Calculated properties

[r²SCAN on r²SCAN+rVV10 geometries] clean (100) surface of TiN, Si atom (in C4H12NSi; bonded to 2 H and N, and to N of the surface) of the adsorbed product of the step SiH2(NEt2)2 → SiH2(NEt2)* + NEt2*, coverage 0.86 per nm² (remark: the program warned about the relaxation's electronic state; the product may have lower forms): Si Bader charge (ground state) = 2.81 e